monoclinic As1 Cd1 P1 Sn1 (Cc); DFT-PBEsol; G_VRH: 26.53 GPa; Hill Young's modulus EH: 69.22 GPa; ω_max(Γ) of the simulation cell: 323.6 cm-1; ν (Hill average): 0.305; speed of sound (longitudinal, polycrystalline): 4.226 km/s; speed of sound (shear waves, polycrystal): 2.239 km/s
hexagonal ordered FeSe0.5Te0.5 (P-6m2); PET-OMat-S (machine-learned potential); G_VRH: 16.51 GPa; Hill Young's modulus EH: 45.35 GPa; c11: 110.8 GPa; c12: 76.00 GPa; c13: 39.10 GPa; c33: 59.57 GPa
orthorhombic C3 Ge1 Si2 Sn2 (Fmm2); MACE-MPA-0 (machine-learned potential); G_VRH: 47.02 GPa; Hill Young's modulus EH: 126.7 GPa; ω_max(Γ) of the simulation cell: 601.4 cm-1; ΔE_mix vs. P-4m2 SnSiGe2 and P-4m2 SnSiC2: 150.1 meV per atom
monoclinic Cd3 S1 Se1 Te1 (Cm); DFT-PBE; G_VRH: 14.99 GPa; Hill Young's modulus EH: 40.37 GPa; ν (Hill average): 0.346; speed of sound (longitudinal, polycrystalline): 3.491 km/s; speed of sound (shear waves, polycrystal): 1.693 km/s
monoclinic Co1 Ni2 (C2/m); PET-OMat-S (machine-learned potential); G_VRH: 96.52 GPa; Hill Young's modulus EH: 247.4 GPa; ν (Hill average): 0.282; speed of sound (longitudinal, polycrystalline): 5.923 km/s; speed of sound (shear waves, polycrystal): 3.266 km/s; Debye temperature derived from elastic moduli: 490.4 K
chalcopyrite ZnGeP2 (I-42d); DFT (LDA); G_VRH: 54.44 GPa; Hill Young's modulus EH: 136.0 GPa; c11: 140.2 GPa; c12: 64.72 GPa; c13: 65.50 GPa; c33: 140.1 GPa
cubic Co1 Hf1 Si1 (F-43m); PET-OMat-S (machine-learned potential); G_VRH: 56.32 GPa; Hill Young's modulus EH: 149.5 GPa; c11: 229.0 GPa; c12: 101.9 GPa; c44: 51.97 GPa; ν (Hill average): 0.327
Hg4TeS3 (P-43m); DFT (LDA) (remark: doubtful); G_VRH: 12.95 GPa; Hill Young's modulus EH: 36.23 GPa; ν (Hill average): 0.399; speed of sound (longitudinal, polycrystalline): 3.116 km/s; speed of sound (shear waves, polycrystal): 1.279 km/s; Debye temperature derived from elastic moduli: 143.8 K
rhombohedral Al2 As2 Ga3 Sb3 (R3m); PET-MAD-S 1.6 (machine-learned potential); G_VRH: 34.54 GPa; Hill Young's modulus EH: 86.34 GPa; c11: 108.8 GPa; c12: 35.55 GPa; c13: 27.44 GPa; c33: 119.5 GPa
Y2ScIn3N6 (Pm); PET-MAD-S 1.6 (machine-learned potential); G_VRH: 59.82 GPa; Hill Young's modulus EH: 157.1 GPa; ω_max(Γ) of the simulation cell: 573.5 cm-1; ΔE_mix vs. Cmcm YSc2N3 and Cmcm YIn2N3: 2.105 meV per atom
FeNiSi2 (P21); DFT-PBE (remark: doubtful); G_VRH: 111.1 GPa; Hill Young's modulus EH: 282.9 GPa; ν (Hill average): 0.273; speed of sound (longitudinal, polycrystalline): 7.471 km/s; speed of sound (shear waves, polycrystal): 4.174 km/s; Debye temperature derived from elastic moduli: 619.9 K
TaNb3N4 (C2); DFT-PBEsol; G_VRH: 255.0 GPa; Hill Young's modulus EH: 613.9 GPa; ω_max(Γ) of the simulation cell: 596.5 cm-1; ΔE_mix vs. I41md NbN and I41md TaN: -2.597 meV per atom; ν (Hill average): 0.203; speed of sound (longitudinal, polycrystalline): 8.257 km/s
Ga4AlP5 (R3m); PET-MAD-S 1.6+D3(BJ) (machine-learned potential); G_VRH: 49.66 GPa; Hill Young's modulus EH: 123.9 GPa; c11: 157.9 GPa; c12: 48.49 GPa; c13: 38.35 GPa; c33: 169.2 GPa
diamond-cubic Ge (Fd-3m); DFT (LDA); G_VRH: 54.96 GPa; Hill Young's modulus EH: 131.6 GPa; c11: 127.3 GPa; c12: 45.14 GPa; c44: 66.76 GPa; ν (Hill average): 0.198 [expt.: shear modulus 54.8 GPa, Young's modulus 132 GPa, C11 128.53 GPa (single crystal, 293 K, high purity), C12 48.23 GPa (single crystal, 298 K), C44 67.1 GPa (diamond structure), Poisson's ratio 0.28]
triclinic Cd1 Hg7 Te10 Zn2 (P1); PET-OMAD-S (machine-learned potential); G_VRH: 13.46 GPa; Hill Young's modulus EH: 36.47 GPa; ω_max(Γ) of the simulation cell: 176.3 cm-1; ΔE_mix vs. Cm Cd4ZnTe5 and Cm Hg4ZnTe5: 1.013 meV per atom
rhombohedral In1 O3 Sc1 (R3c); MACE-MPA-0 (machine-learned potential); G_VRH: 71.38 GPa; Hill Young's modulus EH: 186.7 GPa; c11: 274.4 GPa; c12: 134.2 GPa; c13: 103.9 GPa; c33: 234.2 GPa
Mo4S4SeTe3 (P3m1); PET-OMat-S+D3(BJ) (machine-learned potential); G_VRH: 35.20 GPa; Hill Young's modulus EH: 87.65 GPa; c11: 179.7 GPa; c12: 56.38 GPa; c13: 15.94 GPa; c33: 62.85 GPa
trigonal Al1 As1 In1 P1 (P3m1); r²SCAN+D3(BJ); G_VRH: 37.56 GPa; Hill Young's modulus EH: 96.29 GPa; c11: 126.2 GPa; c12: 51.07 GPa; c13: 38.17 GPa; c33: 155.5 GPa
tetragonal As1 P1 Pd2 Sr1 (P4mm); PET-OMat-S (machine-learned potential); G_VRH: 32.35 GPa; Hill Young's modulus EH: 85.51 GPa; c11: 133.9 GPa; c12: 46.38 GPa; c13: 55.35 GPa; c33: 138.0 GPa
monoclinic Al2 Ga4 N5 P1 (C2); DFT-PBEsol; G_VRH: 89.38 GPa; Hill Young's modulus EH: 226.6 GPa; ω_max(Γ) of the simulation cell: 664.6 cm-1; ΔE_mix vs. I-4m2 Ga2AlN3 and I-4m2 Ga2AlP3: 163.8 meV per atom; ν (Hill average): 0.268; Vickers hardness (empirical model): 13.50 GPa
AgInTe2 chalcopyrite; DFT-PBEsol; G_VRH: 14.47 GPa; Hill Young's modulus EH: 39.16 GPa; c11: 56.28 GPa; c12: 38.69 GPa; c13: 38.77 GPa; c33: 55.91 GPa
monoclinic Al1 As5 Ga2 In2 (Cm); PET-OMat-S (machine-learned potential); G_VRH: 31.95 GPa; Hill Young's modulus EH: 80.39 GPa; ν (Hill average): 0.258; Vickers hardness (empirical model): 4.825 GPa; speed of sound (longitudinal, polycrystalline): 4.457 km/s; speed of sound (shear waves, polycrystal): 2.545 km/s
orthorhombic Ge2 Ir1 Pt1 (Pmc2_1); PET-MAD-S 1.6 (machine-learned potential); G_VRH: 64.78 GPa; Hill Young's modulus EH: 168.8 GPa
rhombohedral Li2 Nb1 O6 Ta1 (R3); CHGNet 0.3.0 (machine-learned potential); G_VRH: 50.99 GPa; Hill Young's modulus EH: 130.5 GPa; ΔE_mix vs. R3c LiNbO3 and R3c LiTaO3: 0.996 meV per atom; ν (Hill average): 0.280; speed of sound (longitudinal, polycrystalline): 5.375 km/s; speed of sound (shear waves, polycrystal): 2.972 km/s
rhombohedral Li1 Na1 Nb2 O6 (R3); PBEsol+D3(BJ)-ATM; G_VRH: 42.93 GPa; Hill Young's modulus EH: 111.3 GPa; ΔE_mix vs. R-3 LiNbO3 and R-3 NaNbO3: 8.800 meV per atom; ν (Hill average): 0.297; speed of sound (longitudinal, polycrystalline): 5.759 km/s; speed of sound (shear waves, polycrystal): 3.096 km/s
rhombohedral Bi4 Se1 Te2 (R-3m); DFT-PBEsol; G_VRH: 22.85 GPa; Hill Young's modulus EH: 57.88 GPa; c11: 79.21 GPa; c12: 23.65 GPa; c13: 30.31 GPa; c33: 50.90 GPa
tetragonal Hf4 O16 Si2 Sn1 Ti1 (P-4m2); MACE-MPA-0 (machine-learned potential); G_VRH: 64.22 GPa; Hill Young's modulus EH: 174.2 GPa; ω_max(Γ) of the simulation cell: 976.1 cm-1; ΔE_mix vs. I-4m2 Hf2SnSiO8 and I-4m2 Hf2TiSiO8: 0.929 meV per atom; ν (Hill average): 0.356; speed of sound (longitudinal, polycrystalline): 6.469 km/s
monoclinic Ge5 Hf1 N4 O6 (Cm); MACE-MPA-0+D3(BJ) (machine-learned potential); G_VRH: 69.11 GPa; Hill Young's modulus EH: 180.3 GPa; ω_max(Γ) of the simulation cell: 805.7 cm-1; ν (Hill average): 0.305; speed of sound (longitudinal, polycrystalline): 6.257 km/s; speed of sound (shear waves, polycrystal): 3.317 km/s
monoclinic Ge1 Ni3 Pt1 Si3 (Pm); PET-OMat-S (machine-learned potential); G_VRH: 60.36 GPa; Hill Young's modulus EH: 160.5 GPa; ω_max(Γ) of the simulation cell: 405.6 cm-1; ΔE_mix vs. Pm Ni4GeSi3 and Pm Pt4GeSi3: 1.474 meV per atom
hexagonal Au1 Cu1 Sn2 (P-6m2); PET-OMat-S (machine-learned potential); G_VRH: 24.48 GPa; Hill Young's modulus EH: 65.89 GPa; c11: 95.07 GPa; c12: 59.81 GPa; c13: 51.09 GPa; c33: 130.5 GPa
MgCd2Zn3Se6 (P31m); PET-OMat-S (machine-learned potential); G_VRH: 19.44 GPa; Hill Young's modulus EH: 51.47 GPa; ω_max(Γ) of the simulation cell: 283.9 cm-1; ΔE_mix vs. P3m1 MgZnSe2 and P3m1 CdZnSe2: -0.614 meV per atom
cubic ordered AlSb0.25As0.75 (P-43m); DFT-r2SCAN; G_VRH: 41.21 GPa; Hill Young's modulus EH: 103.3 GPa; c11: 107.9 GPa; c12: 51.02 GPa; c44: 52.86 GPa; ν (Hill average): 0.254